With r²SCAN on r²SCAN+rVV10 geometries, we obtain for the adsorbed product of the step WCl4* → WCl3* + Cl* (earlier: WCl5 dissociates at its bond to Cl) on clean Ir(111) (coverage = 0.98/nm2) (remark: the product may have lower forms) a work function (WF) of the surface with the adsorbed species of 5.59 eV.
Calculations on the adsorbed product of the step SiH3(NiPr2) → SiH3* + NiPr2* on clean W(110) (coverage = 0.88/nm2) with r²SCAN on r²SCAN+rVV10 geometries (remark: the product may have lower forms) yield a work function (WF) of the surface with the adsorbed species of 3.78 eV.
With r²SCAN on r²SCAN+rVV10 geometries, we obtain for intact adsorbed acetylacetone (enol) on clean Pt(111) (coverage = 0.94/nm2) a work function (WF) of the surface with the adsorbed species of 4.70 eV.
With r²SCAN on r²SCAN+rVV10 geometries, we obtain for intact adsorbed AlH3(NMe3) on clean Mo(110) (coverage = 0.89/nm2) (remark: at best metastable, as a reacted form is lower) a work function (WF) of the surface with the adsorbed species of 2.73 eV.